DFT results

Task: estimate the RPA@PBEsol//r2SCAN+rVV10 result for the reaction HCl(g) → HCl(surface, split or whole) on H-passivated Si(111) slab, one H per top Si atom, with 0.9 HCl per square nanometre adsorbed on it (surface area of 1.15 nm² per cell) (remark: r2SCAN+rVV10 missed its lab check on metals; a rebuilt layer, which a real surface needn't reach).
Answer: coverage-averaged reaction energy, 0 → this coverage -0.08 eV